DFT results

r2SCAN+rVV10 run on Y4BiAs2Te [P2/m] finished: interband ε2 (0.5 eV) = 3.1, interband ε2 (0.75 eV) = 0.81, interband ε2 (1 eV) = 2.3, interband ε2 (1.25 eV) = 3.4, interband ε2 (1.5 eV) = 6.3, interband ε2 (2 eV) = 7.9
r2SCAN meta-GGA run on Sr3RhIn3Sn2 [No. 189] finished: width of hyperbolic range = 0.00 eV, mean interband ε2 from 800 to 2500 nm = 24
r2SCAN+rVV10 run on BaSrPdZn [No. 160] finished: mean Bader charge (Ba) = 0.90 e, mean Bader charge (Sr) = 0.84 e, mean Bader charge (Pd) = -1.37 e, mean Bader charge (Zn) = -0.37 e
r2SCAN+rVV10 run on ZrGeTeSe3 [No. 36] finished: electrons per atom (filled shells, Zr 4d) = 2.9, band centre from the valence band top (filled shells, Zr 4d) = -2.84 eV, electrons per atom (filled shells, Ge 4s) = 1.6, band centre from the valence band top (filled shells, Ge 4s) = -8.08 eV, electrons per atom (filled shells, Ge 4p) = 2.2, electrons per atom (filled shells, Te 5s) = 1.9